Computed values

When an ordered monolayer of the amine C6H7N (R-NH2 → RNH2*, R = phenyl) on bare (0001)-oriented α-Al2O3 substrate (3.41 molecules per nm², 2 per cell) is calculated with optB88-vdW on rev-vdW-DF2 geometries (remark: not checked against measurements), the average reaction energy per adsorbate (uncoated surface and gas as reference, negative = favourable) is -2.02 eV.
We ran r2SCAN+rVV10 on rev-vdW-DF2 geometries on an ordered monolayer of the phosphonic acid C18H39O3P (R-PO(OH)2 → RPO3* + H2, R = octadecyl) on adsorbate-free Cu(100) surface (3.94 molecules per nm², 1 per cell) (remark: not checked against measurements) and found that its average reaction energy per adsorbate (uncoated surface and gas as reference, negative = favourable) is -3.10 eV and its surface work function prior to functionalisation is 4.66 eV.
We ran optB88-vdW on rev-vdW-DF2 geometries on an ordered monolayer of the alkyne C8H6 (R-C≡CH → RCC* + ½ H2, R = phenyl) on adsorbate-free Ru(0001) surface (3.97 molecules per nm², 2 per cell) (remark: not checked against measurements) and found that its average reaction energy per adsorbate (uncoated surface and gas as reference, negative = favourable) is -2.78 eV.
We ran r2SCAN+rVV10 on rev-vdW-DF2 geometries on an ordered monolayer of the phosphonic acid C6H7O3P (R-PO(OH)2 → RPO3* + H2, R = phenyl) on adsorbate-free Mo(110) surface (4.77 molecules per nm², 2 per cell) (remark: not checked against measurements) and found that its average reaction energy per adsorbate (uncoated surface and gas as reference, negative = favourable) is -3.52 eV and its surface work function prior to functionalisation is 4.76 eV.
When an ordered monolayer of the sulfonic acid C12H26O3S (R-SO3H → RSO3* + H*, R = dodecyl, H* on a surface anion) on adsorbate-free monoclinic HfO2(001) surface (3.79 molecules per nm², 1 per cell) is calculated with r2SCAN+rVV10 on rev-vdW-DF2 geometries (remark: not checked against measurements), the average reaction energy per adsorbate (uncoated surface and gas as reference, negative = favourable) is -4.15 eV.
When an ordered monolayer of the carboxylic acid C3H6O2 (R-COOH → RCOO* + ½ H2, R = ethyl) on adsorbate-free W(110) surface (3.54 molecules per nm², 1 per cell) is calculated with optB88-vdW on rev-vdW-DF2 geometries (remark: not checked against measurements; a carboxylate has bent over, and binds through its carbon too), the average reaction energy per adsorbate (uncoated surface and gas as reference, negative = favourable) is -2.26 eV.
We ran r2SCAN+rVV10 on rev-vdW-DF2 geometries on an ordered monolayer of the sulfonic acid C10H5F17O3S (R-SO3H → RSO3* + H*, R = 1H,1H,2H,2H-perfluorodecyl, H* on a surface anion) on bare (111) surface of Cu2O (2.15 molecules per nm², 2 per cell) (remark: not checked against measurements; a non-stoichiometric surface may be more stable; includes a rearrangement of the surface) and found that its average reaction energy per adsorbate (uncoated surface and gas as reference, negative = favourable) is -3.07 eV.
We ran rev-vdW-DF2 on an ordered monolayer of the alcohol C12H26O (R-OH → RO* + H*, R = dodecyl, H* on a surface anion) on bare (101)-oriented anatase TiO2 substrate (5.17 molecules per nm², 2 per cell) (remark: not checked against measurements; protons moved, so the layer isn't quite the equation's product) and found that its average reaction energy per adsorbate (uncoated surface and gas as reference, negative = favourable) is -1.90 eV and its energy change per unit area on reaction of the gas with the uncoated surface (negative if energy is released) is -9.8 eV/nm².
When an ordered monolayer of the amine C4H11N (R-NH2 → RNH2*, R = butyl) on adsorbate-free Co(0001) surface (4.76 molecules per nm², 1 per cell) is calculated with BEEF-vdW on rev-vdW-DF2 geometries (remark: not checked against measurements), the average reaction energy per adsorbate (uncoated surface and gas as reference, negative = favourable) is -0.68 eV and the surface work function prior to functionalisation is 5.14 eV.
When an ordered monolayer of the carboxylic acid C11H5F17O2 (R-COOH → RCOO* + ½ H2, R = 1H,1H,2H,2H-perfluorodecyl) on bare (100) surface of TiN (2.8 molecules per nm², 1 per cell) is calculated with rev-vdW-DF2 (remark: not checked against measurements), the average reaction energy per adsorbate (uncoated surface and gas as reference, negative = favourable) is -2.83 eV, the energy change per unit area on reaction of the gas with the uncoated surface (negative if energy is released) is -7.9 eV/nm² and the surface work function prior to functionalisation is 3.20 eV.